Formula & Symmetry & Method & Alloy formation enthalpy from the C2 parent compounds CdSbP and ZnSbP [meV/atom] \\
\hline
triclinic ZnCd3Sb4P4 & P1, No. 1 & r2SCAN+SOC & 0.255 \\